Computed values

Formula; Space group; Case; measured; Method; Result
FePt8; I4/mmm; -; -; r²SCAN; "calculated density 19.86 g/cm^3; signed distance to the hull of all other phases (positive above) -17 meV/atom; cohesive energy Ec 5.74 eV atom⁻¹; density of states at the Fermi level 0.84 per eV per atom"
rhombohedral BiMg15Si8O32; #166; -; -; r2SCAN0; "calculated density 4.06 g/cm^3; signed distance to the hull of all other phases (positive above) 142 meV/atom"
tetragonal Ta3In; #129; -; -; r2SCAN+rVV10; "calculated density 14.34 g/cm^3; signed distance to the hull of all other phases (positive above) 93 meV/atom; cohesive energy Ec 6.83 eV atom⁻¹; density of states at the Fermi level 0.78 per eV per atom"
Y3ThAs4; Cmmm; -; -; r2SCAN+rVV10; "calculated density 6.61 g/cm^3; signed distance to the hull of all other phases (positive above) 1 meV/atom; cohesive energy Ec 5.74 eV atom⁻¹; density of states at the Fermi level 0.22 per eV per atom"
monoclinic Bi4RhGe5O18; #6; -; -; r²SCAN; "calculated density 6.35 g/cm^3; cohesive energy Ec 4.49 eV atom⁻¹"
tetragonal NdCo2B2; #139; -; -; r²SCAN; "calculated density 7.46 g/cm^3; signed distance to the hull of all other phases (positive above) -58 meV/atom; density of states at the Fermi level 0.36 per eV per atom"
tetragonal AgZn2GaSe4; #121; -; -; r²SCAN; "calculated density 5.45 g/cm^3; signed distance to the hull of all other phases (positive above) 9 meV/atom; cohesive energy Ec 3.03 eV atom⁻¹"
orthorhombic Tl3WO7; #63; -; -; r²SCAN; "calculated density 9.89 g/cm^3; signed distance to the hull of all other phases (positive above) 39 meV/atom; cohesive energy Ec 4.43 eV atom⁻¹; density of states at the Fermi level 0.09 per eV per atom"
triclinic Fe7Co4Ga; #2; -; -; r²SCAN; "calculated density 8.27 g/cm^3; signed distance to the hull of all other phases (positive above) 53 meV/atom; cohesive energy Ec 4.67 eV atom⁻¹; density of states at the Fermi level 0.42 per eV per atom"
monoclinic ScIn2Zr2Te6; #8; nonmagnetic calculation; -; r2SCAN+rVV10; "calculated density 5.93 g/cm^3; cohesive energy Ec 4.22 eV atom⁻¹; density of states at the Fermi level 0.301 per eV per atom"
GeSi7; P-43m; -; -; r²SCAN; "calculated density 2.73 g/cm^3; signed distance to the hull of all other phases (positive above) 4 meV/atom; cohesive energy Ec 4.57 eV atom⁻¹"
rhombohedral Ca3SO6; #148; -; -; r²SCAN; "calculated density 3.68 g/cm^3; signed distance to the hull of all other phases (positive above) 306 meV/atom; cohesive energy Ec 5.04 eV atom⁻¹"
cubic Ni2HfGe; #225; -; -; r²SCAN; "calculated density 11.25 g/cm^3; signed distance to the hull of all other phases (positive above) 165 meV/atom; cohesive energy Ec 5.37 eV atom⁻¹; density of states at the Fermi level 0.44 per eV per atom"
monoclinic Tb2Ir2Hg; #15; -; -; r²SCAN; "calculated density 13.99 g/cm^3; signed distance to the hull of all other phases (positive above) 33 meV/atom; density of states at the Fermi level 0.28 per eV per atom"
orthorhombic CaMoN2; #62; nonmagnetic calculation; -; r²SCAN; "calculated density 5.66 g/cm^3; cohesive energy Ec 5.27 eV atom⁻¹; density of states at the Fermi level 0.227 per eV per atom"
spinel CoFe2O4; Fd-3m; -; density 5.29 g/cm³ (spinel, X-ray density); r2SCAN+U; "calculated density 5.16 g/cm^3; signed distance to the hull of all other phases (positive above) 11 meV/atom"
B3 BeSe; -; -; density 4.315 g/cm³ (sphalerite), cohesive energy 725 kJ/mol (heats of formation); r²SCAN; "calculated density 4.23 g/cm^3; signed distance to the hull of all other phases (positive above) -939 meV/atom; cohesive energy Ec 4.11 eV atom⁻¹"
cubic pyrochlore Ca2Ta2O7; -; -; -; r²SCAN; "calculated density 6.48 g/cm^3; signed distance to the hull of all other phases (positive above) 15 meV/atom; cohesive energy Ec 6.95 eV atom⁻¹"
cubic Mn3Ni12As; #229; -; -; r²SCAN; "calculated density 8.76 g/cm^3; signed distance to the hull of all other phases (positive above) 14 meV/atom; cohesive energy Ec 4.46 eV atom⁻¹; density of states at the Fermi level 0.53 per eV per atom"
monoclinic Ge2V2O7; #15; -; -; r2SCAN+U; "calculated density 4.26 g/cm^3; signed distance to the hull of all other phases (positive above) 58 meV/atom"
orthorhombic perovskite CaVO3; -; -; density 4.291 g/cm³ (perovskite type, X-ray cell volume); r2SCAN+U; "calculated density 4.29 g/cm^3; signed distance to the hull of all other phases (positive above) -3 meV/atom"
cubic Cd24Be7PdSe32; #215; -; -; r2SCAN+rVV10; "calculated density 5.52 g/cm^3; signed distance to the hull of all other phases (positive above) 61 meV/atom; cohesive energy Ec 3.04 eV atom⁻¹; density of states at the Fermi level 0.14 per eV per atom"
trigonal HfTi2N3; #164; -; -; r²SCAN; "calculated density 8.55 g/cm^3; signed distance to the hull of all other phases (positive above) 37 meV/atom; cohesive energy Ec 6.91 eV atom⁻¹; density of states at the Fermi level 0.36 per eV per atom"
cubic CuO; #216; -; "CuO (C2/c): cohesive energy 744.8 kJ/mol (standard enthalpy of atomisation at 298 K); CuO (tenorite, C2/c): density 6.4 g/cm³"; r²SCAN; "calculated density 5.88 g/cm^3; cohesive energy Ec 3.91 eV atom⁻¹; density of states at the Fermi level 0.837 per eV per atom"
hexagonal Zr2Fe3Ge; #194; -; -; r²SCAN; "calculated density 7.75 g/cm^3; signed distance to the hull of all other phases (positive above) 40 meV/atom; cohesive energy Ec 5.27 eV atom⁻¹; density of states at the Fermi level 0.45 per eV per atom"
YBi3S6; P21/m; -; -; r2SCAN+rVV10; "calculated density 6.02 g/cm^3; signed distance to the hull of all other phases (positive above) 19 meV/atom; cohesive energy Ec 3.97 eV atom⁻¹"
monoclinic Ti5NbC4; #12; -; -; r²SCAN; "calculated density 5.13 g/cm^3; signed distance to the hull of all other phases (positive above) 75 meV/atom; cohesive energy Ec 6.83 eV atom⁻¹; density of states at the Fermi level 0.58 per eV per atom"
tetragonal Rb24Cd7SnI40; #119; -; -; HSEsol; "calculated density 4.23 g/cm^3; signed distance to the hull of all other phases (positive above) 28 meV/atom"
monoclinic SrRu3O9; #11; -; -; r²SCAN; "calculated density 5.60 g/cm^3; signed distance to the hull of all other phases (positive above) 53 meV/atom; cohesive energy Ec 4.94 eV atom⁻¹; density of states at the Fermi level 0.38 per eV per atom"
tetragonal Y4Co3Ga16; #123; -; -; r²SCAN; "calculated density 6.95 g/cm^3; signed distance to the hull of all other phases (positive above) -10 meV/atom; cohesive energy Ec 3.82 eV atom⁻¹; density of states at the Fermi level 0.16 per eV per atom"
orthorhombic TlBiO3; #62; -; -; rev-vdW-DF2; "calculated density 10.19 g/cm^3; signed distance to the hull of all other phases (positive above) 36 meV/atom"
orthorhombic Ti3MoIr; #63; -; -; r²SCAN; "calculated density 9.19 g/cm^3; signed distance to the hull of all other phases (positive above) -12 meV/atom; cohesive energy Ec 5.92 eV atom⁻¹; density of states at the Fermi level 0.35 per eV per atom"